With r²SCAN+D3(BJ), we obtain for the barium lead sulfide Ba2PbS3 [P-3m1, No. 164] a volume of 30.4 Å³/atom.

With HSE06, we obtain for the Li-Ag-Cu compound Li5AgCu4 [Cmmm, No. 65] (-2.25% uniaxial deformation along [100]) a calculated band gap of 0.00 eV.